Computed values

We ran DFT-PBE on orthorhombic KBiZr<sub>2</sub>O<sub>6</sub> (Amm2, no. 38) and found that its average electron effective mass is 1.00 m0.

When hexagonal HfMoN<sub>2</sub> (P-6m2, no. 187) (-1% isotropic strain within the (0001) plane) is calculated with PET-MAD-S 1.6 (machine-learned potential), the energy relative to the unstrained structure is 4.176 meV per atom and the average in-plane stress (tensile positive) is -6.341 GPa.

We ran DFT-r2SCAN on orthorhombic YSc<sub>2</sub>AlN<sub>4</sub> (Cccm, no. 66) (remark: doubtful: it includes the strain energy of another functional's geometry) and found that its relative energy E<sub>rel</sub> (reference: I4/mmm ordering) is 29.09 meV per atom.

When Sn4SSe3 (P4/mmm) is calculated with DFT (LDA), the average volume per atom is 24.8 A^3/atom.